First-principles data

| formula | space group | system | functional | remark | mean electron mass [m_e] |
|---|---|---|---|---|---|
| Ti2Si3C5 | R3m | (0001) plane strained biaxially by +2.4%, remaining dimensions unchanged | rSCAN | doubtful | 0.79 |
| rhombohedral aluminium carbide | - | biaxially strained by -0.8% in the (0001) plane | PW91 | - | 0.35 |
| InGaSe2 | - | sheet, -1.5% equibiaxial in-plane strain | DFT-r2SCAN | - | 0.18 |
| PbWSe4 | I41/a | - | DFT-PBEsol | doubtful: the gap is so narrow that the bands may be inverted | 1.20 |